Computed values

CsLiTeCl6 (11-20) (P312, no. 149), 9.9 Å film
functional: WC
ionisation energy: 6.20 eV

GaSn7Si6Ge10 (P1, no. 1), far pair
functional: SOGGA
remark: doubtful: it includes the strain energy of another functional's geometry
pair interaction energy (negative = attractive): 0.124 eV

ordered Cd0.2Zn0.8S0.8Se0.2 (100) (I-4m2, no. 119), 3.9 Å film
functional: r2SCAN
surface formation energy: 0.40 J m⁻²

LaZrPd2 (110) (P4/mmm, no. 123), 7.1 Å film
functional: PBEsol
vacuum work function: 3.11 eV

CuNiO2 (100) (C2/m, no. 12), 4.8 Å film
functional: r2SCAN+rVV10
remark: doubtful
largest on-site spin moment: 1.531 μ_B

ordered Cd0.25Zn0.75Se0.75Te0.25 (R3m, no. 160)
functional: Stillinger-Weber (force field)
C44: 28.52 GPa
max. Γ phonon freq. (computed cell): 315.8 cm-1
Hill-averaged Poisson ratio: 0.297
polycrystalline longitudinal sound velocity: 4.393 km/s
transverse elastic wave velocity in the polycrystal: 2.362 km/s
θD from the mean sound velocity: 267.0 K

HfCo2Ga5 (100) (I4/mmm, no. 139), 3.9 Å film
functional: PBEsol
total magnetic moment per atom: 0.24 μB per atom

BaNiSb (110) (P2_13, no. 198), 9.7 Å film
functional: HSE06
calculated band-gap energy: 0.00 eV

Pd2BiO4 (P-1, no. 2), substitutional Pt impurity at the Pd site (site 3 of 4), 1 in 8
functional: LDA
density of states within about 0.4 eV of the Fermi energy: 0.256 states/eV per atom

CaNi4O8 (R-3m), S substituting for Ni (site 1 of 2), 1 in 8
functional: PBEsol
density of states within about 0.4 eV of the Fermi energy: 0.472 states/eV per atom
spin polarization around the Fermi energy: 31.13 %
total spin magnetic moment of the cell: 5.698 μ_B
largest on-site spin moment: 1.510 μ_B

VPd2 (100) (Immm, no. 71), 6.7 Å film
functional: r2SCAN
remark: doubtful
density of states within about 0.2 eV of the Fermi energy: 0.816 states/eV per atom
spin polarization around the Fermi energy: 21.82 %
largest on-site spin moment: 1.773 μ_B

LaSc2Ga4 (001) (Immm, no. 71), 8.8 Å film
functional: PBEsol
surface formation energy: 1.01 J m⁻²